compound	symmetry	theory	mean Ba Bader volume [Å^3]	mean Au Bader volume [Å^3]	mean As Bader volume [Å^3]
BaAuAs	No. 194	r²SCAN+rVV10	26.1	27.5	27.5